Formula & Space group & System & Method & Remark & Result \\
\hline
lithium yttrium borohydride & #111 & - & r2SCAN+rVV10 & - & energy above the hull (EAH) 15 meV per atom; cohesive energy 3.44 eV atom⁻¹; theoretical density 1.24 g/cm³ \\
wurtzite InN & P63mc & - & HSE06 with spin–orbit coupling & - & Seebeck coefficient S (undoped, DOS scattering, 600 K) -490 uV/K; Seebeck coefficient S (undoped, DOS scattering, 900 K) -303 uV/K \\
CaMnO6Te & #149 & - & r2SCAN+U and HSE06 & - & electronic contribution to the dielectric constant 3.98; ε_ionic 6.38; index of refraction (n) 2.00; linear birefringence 0.365; reflectivity below the band gap 0.110; electronic part of the polarisability (αel) 13.3 Å³ per formula unit \\
cubic scandium oxide & - & p-type carriers & r2SCAN with spin–orbit coupling & - & max. power factor/τ (T = 300 K) 20 ×10¹⁰ W/(m K² s); max. power factor/τ (T = 600 K) 24 ×10¹⁰ W/(m K² s); max. power factor/τ (T = 900 K) 25 ×10¹⁰ W/(m K² s) \\
P2Se6Te & #146 & - & HSE06 with spin–orbit coupling & - & Seebeck coefficient S (undoped, DOS scattering, 900 K) 335 uV/K \\
BaPt2S4 & #11 & - & r2SCAN with spin–orbit coupling & The undoped crystal's own electrons and holes change the coefficient by 10 μV/K or more up to 10¹⁸ per cm³ at 900 K, and the second set's often at heavier doping and lower temperature too. Those values hang on the gap, and on giving electrons and holes the same relaxation time. r2SCAN usually makes a gap too narrow. HSE06 gives these bands a gap of 2.12 eV & intrinsic thermopower at 900 K -378 uV/K \\
Au3InTe4Ti & #215 & - & r2SCAN and r2SCAN+rVV10 & signs depend on the cell's orientation & optical-phonon contribution to the Pockels tensor element r41 -2.63 pm/V \\
B6Ba2CoO12 & #148 & - & r2SCAN+U and HSE06 & - & static k value 7 \\
BaO7Te2Zn & #40 & n-type carriers & HSE06 with spin–orbit coupling & - & thermopower S with 1e+18 carriers/cm³ at 300 K -599 uV/K; thermopower S with 1e+19 carriers/cm³ at 300 K -400 uV/K; thermopower S with 1e+20 carriers/cm³ at 300 K -204 uV/K; thermopower S with 1e+21 carriers/cm³ at 300 K -34 uV/K \\
chalcopyrite lithium indium diselenide & #122 & 300 K & r2SCAN+rVV10 & - & frequency below which phonons contribute 50% of κL in 100 nm grains 40 cm-1; frequency below which phonons contribute 90% of κL in 100 nm grains 82 cm-1 \\
CoNi8 & #139 & - & DFT (r2SCAN) & - & rms thermal displacement of Co atoms parallel to c at 298 K 0.062 angstrom; √⟨u_⊥c²⟩ of Co at 298 K 0.064 angstrom; rms thermal displacement of Ni atoms parallel to c at 298 K 0.063 angstrom; √⟨u_⊥c²⟩ of Ni at 298 K 0.063 angstrom \\
kröhnkite-type Na2Cd(SeO4)2·2H2O & - & - & DFT (r2SCAN) & - & gravimetric heat capacity at constant volume (298 K) 0.646 J/(g K) \\
Cu2S3SeSiZn & #8 & - & DFT (r2SCAN) & signs depend on the cell's orientation & EO coefficient r51 -1.01 pm/V; EO coefficient r42 0.96 pm/V; EO coefficient r13 -0.67 pm/V; EO coefficient r23 0.40 pm/V; EO coefficient r33 -0.28 pm/V; EO coefficient r53 -0.20 pm/V \\
LaCrWO6 & P-31c & - & r2SCAN+U & without LO-TO splitting & ω_max(Γ) 802 cm-1 \\
FeSe4V2 & #8 & - & r2SCAN+U and HSE06 & signs depend on the cell's orientation & piezoelectric matrix element d21 (strain-charge form) 0.2 pC/N; piezoelectric matrix element d22 (strain-charge form) -1.9 pC/N; piezoelectric matrix element d23 (strain-charge form) 0.8 pC/N; piezoelectric matrix element d24 (strain-charge form) 3.1 pC/N; piezoelectric matrix element d25 (strain-charge form) 1.5 pC/N; piezoelectric matrix element d26 (strain-charge form) 0.4 pC/N \\
pseudobrookite-type Ga2O5Ti & - & p-type carriers & r2SCAN with spin–orbit coupling & - & thermopower S with 1e+18 carriers/cm³ at 300 K 658 uV/K; thermopower S with 1e+19 carriers/cm³ at 300 K 459 uV/K; thermopower S with 1e+20 carriers/cm³ at 300 K 264 uV/K; thermopower S with 1e+21 carriers/cm³ at 300 K 94 uV/K \\